Simulation summary

[scalar-relativistic LDA] cesium–lutetium neutral-atom pair in isolation, state: lowest found, energy reference: free atoms (remark: not checked against measurements): interatomic potential at 2.6 Å = 0.430 eV, interatomic potential at 2.8 Å = -0.080 eV, interatomic potential at 3 Å = -0.337 eV, interatomic potential at 3.25 Å = -0.452 eV
[scalar-relativistic Hartree-Fock] an isolated pair of neutral O and Ar atoms, lowest electronic state found, relative to the separate atoms (remark: not checked against measurements): interatomic potential at 0.35 Å = 961.8 eV, interatomic potential at 0.4 Å = 697.8 eV, interatomic potential at 0.45 Å = 525.1 eV, interatomic potential at 0.5 Å = 404.6 eV, interatomic potential at 0.6 Å = 237.8 eV, interatomic potential at 0.7 Å = 134.4 eV
[scalar-relativistic CCSD(T)] antimony–barium neutral-atom pair in isolation, state: lowest found, energy reference: free atoms (remark: not checked against measurements): interatomic potential at 1 Å = 331.4 eV, interatomic potential at 1.1 Å = 222.1 eV, interatomic potential at 1.2 Å = 152.7 eV, interatomic potential at 1.3 Å = 107.0 eV, interatomic potential at 1.4 Å = 75.69 eV, interatomic potential at 1.5 Å = 53.51 eV
[scalar-relativistic ωB97M-V] carbon–oxygen neutral-atom pair in isolation, state: lowest found, energy reference: free atoms (remark: not checked against measurements): interatomic potential at 0.6 Å = 62.96 eV, interatomic potential at 0.7 Å = 23.90 eV, interatomic potential at 0.8 Å = 3.908 eV, interatomic potential at 0.9 Å = -5.805 eV, interatomic potential at 1 Å = -10.00 eV
[scalar-relativistic r²SCAN] magnesium–tantalum neutral-atom pair in isolation, state: lowest found, energy reference: free atoms (remark: not checked against measurements; lacks spin-orbit coupling, which matters here): interatomic potential at 1.5 Å = 14.98 eV, interatomic potential at 1.6 Å = 10.62 eV, interatomic potential at 1.8 Å = 5.357 eV, interatomic potential at 2 Å = 2.423 eV, interatomic potential at 2.2 Å = 0.680 eV, interatomic potential at 2.4 Å = -0.207 eV
[scalar-relativistic r²SCAN] neon–silicon neutral-atom pair in isolation, state: lowest found, energy reference: free atoms (remark: not checked against measurements): interatomic potential at 1.4 Å = 4.947 eV, interatomic potential at 1.5 Å = 3.351 eV, interatomic potential at 1.6 Å = 2.310 eV, interatomic potential at 1.8 Å = 1.128 eV, interatomic potential at 2 Å = 0.549 eV, interatomic potential at 2.2 Å = 0.253 eV
[scalar-relativistic r²SCAN] an isolated pair of neutral Se and Xe atoms, lowest electronic state found, relative to the separate atoms (remark: not checked against measurements): interatomic potential at 3.5 Å = -0.013 eV
[scalar-relativistic r²SCAN] magnesium–silver neutral-atom pair in isolation, state: lowest found, energy reference: free atoms (remark: not checked against measurements): interatomic potential at 1.8 Å = 2.252 eV, interatomic potential at 2 Å = 0.263 eV, interatomic potential at 2.2 Å = -0.627 eV, interatomic potential at 2.4 Å = -0.964 eV
[scalar-relativistic ωB97M-V] nitrogen–zinc neutral-atom pair in isolation, state: lowest found, energy reference: free atoms (remark: not checked against measurements): interatomic potential at 0.125 Å = 10068.2 eV, interatomic potential at 0.15 Å = 7262.3 eV, interatomic potential at 0.2 Å = 4112.2 eV, interatomic potential at 0.25 Å = 2554.0 eV, interatomic potential at 0.3 Å = 1709.0 eV, interatomic potential at 0.35 Å = 1198.8 eV
[scalar-relativistic MP2] an isolated pair of neutral O and Mg atoms, lowest electronic state found, relative to the separate atoms (remark: not checked against measurements; less sure, as one determinant describes the pair poorly): interatomic potential at 1.4 Å = 0.575 eV, interatomic potential at 1.5 Å = -0.919 eV
[scalar-relativistic PBE0] beryllium–silicon neutral-atom pair in isolation, state: lowest found, energy reference: free atoms (remark: not checked against measurements): interatomic potential at 0.25 Å = 930.4 eV, interatomic potential at 0.3 Å = 658.8 eV, interatomic potential at 0.35 Å = 474.7 eV, interatomic potential at 0.4 Å = 346.1 eV, interatomic potential at 0.45 Å = 255.4 eV, interatomic potential at 0.5 Å = 191.0 eV
[scalar-relativistic ωB97M-V] nitrogen–vanadium neutral-atom pair in isolation, state: lowest found, energy reference: free atoms (remark: not checked against measurements): interatomic potential at 0.35 Å = 981.8 eV, interatomic potential at 0.4 Å = 710.3 eV, interatomic potential at 0.45 Å = 524.8 eV, interatomic potential at 0.5 Å = 387.4 eV, interatomic potential at 0.6 Å = 208.1 eV, interatomic potential at 0.7 Å = 110.7 eV
[scalar-relativistic ωB97M-V] argon–tantalum neutral-atom pair in isolation, state: lowest found, energy reference: free atoms (remark: not checked against measurements; lacks spin-orbit coupling, which matters here): interatomic potential at 2.8 Å = 0.241 eV, interatomic potential at 3 Å = 0.139 eV, interatomic potential at 3.25 Å = 0.060 eV, interatomic potential at 3.5 Å = 0.016 eV
[scalar-relativistic ωB97M-V] bromine–tantalum neutral-atom pair in isolation, state: lowest found, energy reference: free atoms (remark: not checked against measurements): interatomic potential at 0.35 Å = 8737.0 eV, interatomic potential at 0.4 Å = 5954.9 eV, interatomic potential at 0.45 Å = 4196.6 eV, interatomic potential at 0.5 Å = 3016.0 eV, interatomic potential at 0.6 Å = 1579.3 eV, interatomic potential at 0.7 Å = 878.0 eV
[scalar-relativistic Hartree-Fock] chlorine–gallium neutral-atom pair in isolation, state: lowest found, energy reference: free atoms (remark: not checked against measurements): interatomic potential at 1.8 Å = -1.612 eV, interatomic potential at 2 Å = -3.191 eV
[scalar-relativistic ωB97M-V] titanium–arsenic neutral-atom pair in isolation, state: lowest found, energy reference: free atoms (remark: not checked against measurements): interatomic potential at 0.6 Å = 687.3 eV, interatomic potential at 0.7 Å = 415.2 eV, interatomic potential at 0.8 Å = 264.1 eV, interatomic potential at 0.9 Å = 169.8 eV, interatomic potential at 1 Å = 108.9 eV, interatomic potential at 1.1 Å = 69.28 eV
[scalar-relativistic ωB97M-V] molybdenum–platinum neutral-atom pair in isolation, state: lowest found, energy reference: free atoms (remark: not checked against measurements): interatomic potential at 0.8 Å = 682.4 eV, interatomic potential at 0.9 Å = 405.4 eV, interatomic potential at 1 Å = 244.5 eV
[scalar-relativistic CCSD(T)] an isolated pair of neutral Ru and I atoms, lowest electronic state found, relative to the separate atoms (remark: not checked against measurements): interatomic potential at 1.4 Å = 47.96 eV, interatomic potential at 1.5 Å = 30.35 eV, interatomic potential at 1.6 Å = 18.80 eV, interatomic potential at 1.8 Å = 5.806 eV, interatomic potential at 2 Å = 0.229 eV, interatomic potential at 2.2 Å = -2.020 eV
[scalar-relativistic r²SCAN] magnesium–mercury neutral-atom pair in isolation, state: lowest found, energy reference: free atoms (remark: not checked against measurements): interatomic potential at 0.25 Å = 9082.9 eV, interatomic potential at 0.3 Å = 5829.0 eV, interatomic potential at 0.35 Å = 3932.9 eV, interatomic potential at 0.4 Å = 2753.2 eV, interatomic potential at 0.45 Å = 1972.0 eV, interatomic potential at 0.5 Å = 1436.0 eV
[scalar-relativistic CCSD(T)] aluminum–cesium neutral-atom pair in isolation, state: lowest found, energy reference: free atoms (remark: not checked against measurements): interatomic potential at 2.2 Å = 2.576 eV, interatomic potential at 2.4 Å = 1.187 eV, interatomic potential at 2.6 Å = 0.396 eV, interatomic potential at 2.8 Å = -0.037 eV
[scalar-relativistic ωB97M-V] hydrogen–hafnium neutral-atom pair in isolation, state: lowest found, energy reference: free atoms (remark: not checked against measurements; lacks spin-orbit coupling, which matters here): interatomic potential at 0.45 Å = 171.5 eV, interatomic potential at 0.5 Å = 126.5 eV, interatomic potential at 0.6 Å = 71.19 eV, interatomic potential at 0.7 Å = 41.61 eV, interatomic potential at 0.8 Å = 24.93 eV, interatomic potential at 0.9 Å = 14.97 eV
[scalar-relativistic Hartree-Fock] an isolated pair of neutral K and Ba atoms, lowest electronic state found, relative to the separate atoms (remark: not checked against measurements): interatomic potential at 2 Å = 10.40 eV, interatomic potential at 2.2 Å = 6.300 eV, interatomic potential at 2.4 Å = 3.969 eV, interatomic potential at 2.6 Å = 2.629 eV, interatomic potential at 2.8 Å = 1.820 eV, interatomic potential at 3 Å = 1.295 eV
[scalar-relativistic PBE0] an isolated pair of neutral Br and Pd atoms, lowest electronic state found, relative to the separate atoms (remark: not checked against measurements): interatomic potential at 1.3 Å = 42.82 eV, interatomic potential at 1.4 Å = 26.32 eV, interatomic potential at 1.5 Å = 15.72 eV, interatomic potential at 1.6 Å = 8.859 eV, interatomic potential at 1.8 Å = 1.579 eV, interatomic potential at 2 Å = -1.365 eV
[scalar-relativistic LDA] boron–sodium neutral-atom pair in isolation, state: lowest found, energy reference: free atoms (remark: not checked against measurements): interatomic potential at 2 Å = -0.696 eV, interatomic potential at 2.2 Å = -1.126 eV
[scalar-relativistic PBE0] aluminum–yttrium neutral-atom pair in isolation, state: lowest found, energy reference: free atoms (remark: not checked against measurements): interatomic potential at 1.1 Å = 73.27 eV, interatomic potential at 1.2 Å = 49.45 eV, interatomic potential at 1.3 Å = 32.98 eV, interatomic potential at 1.4 Å = 22.04 eV, interatomic potential at 1.5 Å = 14.81 eV, interatomic potential at 1.6 Å = 10.00 eV
[scalar-relativistic LDA] an isolated pair of neutral Cl and Co atoms, lowest electronic state found, relative to the separate atoms (remark: not checked against measurements): interatomic potential at 0.5 Å = 873.3 eV, interatomic potential at 0.6 Å = 498.2 eV, interatomic potential at 0.7 Å = 272.8 eV, interatomic potential at 0.8 Å = 151.7 eV, interatomic potential at 0.9 Å = 88.50 eV, interatomic potential at 1 Å = 54.12 eV
[scalar-relativistic PBE0] sulfur–lead neutral-atom pair in isolation, state: lowest found, energy reference: free atoms (remark: not checked against measurements): interatomic potential at 0.7 Å = 644.1 eV, interatomic potential at 0.8 Å = 390.6 eV, interatomic potential at 0.9 Å = 242.2 eV
[scalar-relativistic LDA] helium–lead neutral-atom pair in isolation, state: lowest found, energy reference: free atoms (remark: not checked against measurements): interatomic potential at 0.1 Å = 9940.1 eV, interatomic potential at 0.125 Å = 6761.9 eV, interatomic potential at 0.15 Å = 4805.7 eV, interatomic potential at 0.2 Å = 2676.6 eV, interatomic potential at 0.25 Å = 1658.8 eV, interatomic potential at 0.3 Å = 1103.0 eV
[scalar-relativistic LDA] phosphorus–gold neutral-atom pair in isolation, state: lowest found, energy reference: free atoms (remark: not checked against measurements): interatomic potential at 0.25 Å = 10929.8 eV, interatomic potential at 0.3 Å = 6992.7 eV, interatomic potential at 0.35 Å = 4699.1 eV, interatomic potential at 0.4 Å = 3265.6 eV, interatomic potential at 0.45 Å = 2315.1 eV, interatomic potential at 0.5 Å = 1672.8 eV
[scalar-relativistic PBE0] an isolated pair of neutral Zn and Nb atoms, lowest electronic state found, relative to the separate atoms (remark: not checked against measurements): interatomic potential at 0.3 Å = 7890.8 eV, interatomic potential at 0.35 Å = 5310.3 eV, interatomic potential at 0.4 Å = 3686.1 eV, interatomic potential at 0.45 Å = 2625.4 eV, interatomic potential at 0.5 Å = 1929.6 eV, interatomic potential at 0.6 Å = 1050.7 eV
[scalar-relativistic CCSD(T)] iron–thallium neutral-atom pair in isolation, state: lowest found, energy reference: free atoms (remark: not checked against measurements): interatomic potential at 0.8 Å = 462.4 eV
[scalar-relativistic PBE0] zinc–yttrium neutral-atom pair in isolation, state: lowest found, energy reference: free atoms (remark: not checked against measurements): interatomic potential at 1.2 Å = 55.69 eV, interatomic potential at 1.3 Å = 37.44 eV, interatomic potential at 1.4 Å = 25.52 eV, interatomic potential at 1.5 Å = 17.61 eV, interatomic potential at 1.6 Å = 12.27 eV, interatomic potential at 1.8 Å = 6.038 eV